| Crystal | System | Method | Remark | O 1s chemical shift in binding energy, referenced to the average of all O sites in the defect-free film [eV] |
|---|---|---|---|---|
| reduced-density amorphous InGaZnO₄ (ρ = 5.24 g cm⁻³) | O atom (neighbours Zn at 1.92 Å (which has 3 O), Ga at 1.92 Å (4 O), Zn at 1.99 Å (4 O); 2.44 Å from the defect) at an O vacancy holding one H (charge +1; as H on metal; the missing O was bonded to 2 Ga and 1 Zn; nearest metals Ga at 1.8 Å, Ga at 2.1 Å, Zn at 2.7 Å, In at 3.6 Å and In at 3.9 Å) | HSE06 ΔSCF on r²SCAN geometries | not checked against measurements; a learned potential made the glass; without the cell's charged background, about 0.2 eV higher per unit of positive charge | 0.23 |